Calculated properties

HSE06 gives HgZn4S2Te3 (Cm) a d_min(Te–first shell) of 2.631 Å and a distance from tellurium to the furthest atom in its first coordination sphere of 2.806 Å.
HSE06+D3 predicts that As4Te3S3 (Cm) has a d_min(Te–first shell) of 2.665 Å and a distance from tellurium to the furthest atom in its first coordination sphere of 3.045 Å.